DFT results

VHgO3 in P-1 was studied in rev-vdW-DF2 (remark: doubtful), where its average nearest-neighbor distance for mercury atoms equals 2.153 Å.